First-principles data

According to OFR2, orthorhombic NbW2Pt2Al4 (space group No. 21) (remark: doubtful: the average over energy may be far from the value at the Fermi level itself, and can even change the other way) has a density of states within about 0.2 eV of the Fermi level of 0.694 states/eV per atom. According to rSCAN, hexagonal UFe3B2 (space group No. 191) ((0001) biaxial strain, ε = +1.5%) has a density of states within about 0.2 eV of the Fermi level of 0.512 states/eV per atom, an energy relative to the unstrained cell of 8.212 meV/atom and a mean in-plane stress, positive in tension of 8.188 GPa.